crystal, space group, case, functional, calculated band gap [eV]
GaVC2(11-20), "R3m, rhombohedral", film thickness 6.5 Å, DFT-LDA, 0.4